amorphous SiO2 of low density, one CH4 molecule, at one cell's bottleneck, in a ring of 9 Si and 9 O atoms, centred 2.62 Å from the nearest atom of the undisturbed glass, closest contact H to O 2.24 Å
functional: transition-state theory on r2SCAN+rVV10
remark: not checked against measurements; the glass is a bond-switching model; uncertain by an order of magnitude or more; a real film may be far more permeable
decadic logarithm of the gas permeability coefficient in mol·m⁻¹·s⁻¹·Pa⁻¹ for that cell at infinite dilution and 25 °C: -16.0
decadic logarithm of the gas permeability coefficient in mol·m⁻¹·s⁻¹·Pa⁻¹ for that cell at infinite dilution and 200 °C: -15.4
decadic logarithm of the gas permeability coefficient in mol·m⁻¹·s⁻¹·Pa⁻¹ for that cell at infinite dilution and 400 °C: -14.9
decadic logarithm of the gas permeability coefficient in mol·m⁻¹·s⁻¹·Pa⁻¹ for that cell at infinite dilution and 900 °C: -14.4